Calculated properties

Task: estimate the r2SCAN result for AlCo2Zr2 in P4/mbm.
Answer: formation energy from the elements -0.4 eV atom⁻¹

Task: estimate the r2SCAN result for B2Nb4PSn in P-6m2.
Answer: formation energy from the elements -0.7 eV atom⁻¹

Task: estimate the r2SCAN result for Ge4HfLa2Pt3 in P-4m2.
Answer: formation energy from the elements -1.0 eV atom⁻¹

Q: What does r2SCAN+U give for CoNb2O21P6 in P2_1/c?
A: The formation energy from the elements is -2.5 eV atom⁻¹.

Q: What does r2SCAN give for Au2YZn in Fm-3m?
A: The formation energy from the elements is -0.7 eV atom⁻¹.

Task: estimate the r2SCAN result for GaH4Li in Cmcm.
Answer: formation energy from the elements -0.1 eV atom⁻¹

Q: What does r2SCAN+rVV10 give for RaS4TlV in P2_1/m?
A: The formation energy from the elements is -1.3 eV atom⁻¹.

Q: What does r2SCAN give for N6Sc2TaZr3 in C2/m?
A: The formation energy from the elements is -1.9 eV atom⁻¹.

Task: estimate the r2SCAN result for InTa2Ti4 in C2/m.
Answer: formation energy from the elements -0.1 eV atom⁻¹

Q: What does r2SCAN give for Sr2Mg5Zn4 in C2/m?
A: The formation energy from the elements is -0.1 eV atom⁻¹.

Task: estimate the r2SCAN result for Ca2Ge3Ir4Mn in P-4m2.
Answer: formation energy from the elements -0.7 eV atom⁻¹

Q: What does r2SCAN give for LaCu2InGe in P4/nmm?
A: The formation energy from the elements is -0.5 eV atom⁻¹.

Task: estimate the r2SCAN+U result for Bi2FeIrO8 in Cmmm.
Answer: formation energy from the elements -1.1 eV atom⁻¹

Q: What does r2SCAN give for AuCa2In in P4/mmm?
A: The formation energy from the elements is -0.7 eV atom⁻¹.

Q: What does r2SCAN give for Au2Sr in I4_1/amd?
A: The formation energy from the elements is -0.8 eV atom⁻¹.

Task: estimate the r2SCAN result for NbTaZn2 in P4/mmm.
Answer: formation energy from the elements -0.1 eV atom⁻¹

Q: What does r2SCAN give for Fe17H3Sm2 in R-3m?
A: The formation energy from the elements is 0.0 eV atom⁻¹.

Experiment gives Na4O7P2 (P212121) a formation enthalpy of -3182 kJ/mol (298.15 K).
Q: What does r2SCAN give for Na4O7P2 in P2_12_12_1?
A: The formation energy from the elements is -2.4 eV atom⁻¹.

Task: estimate the r2SCAN+rVV10 result for C20H14Cl2N2 in P-1.
Answer: formation energy from the elements 0.0 eV atom⁻¹

Task: estimate the r2SCAN result for Mg14FeZn in Amm2.
Answer: formation energy from the elements 0.1 eV atom⁻¹

Q: What does r2SCAN give for Au2NiZr6 in P-62m?
A: The formation energy from the elements is -0.4 eV atom⁻¹.

Q: What does r2SCAN+U+rVV10 give for Cl6MnNi2 in C2/m?
A: The formation energy from the elements is -1.2 eV atom⁻¹.

As measured, AsFe (westerveldite, Pnma) has a formation enthalpy of -43.51 kJ/mol (298.15 K).
Task: estimate the r2SCAN result for AsFe in P6_3/mmc.
Answer: formation energy from the elements -0.1 eV atom⁻¹

Task: estimate the r2SCAN+rVV10 result for La5BiSe4 in Immm.
Answer: formation energy from the elements -2.1 eV atom⁻¹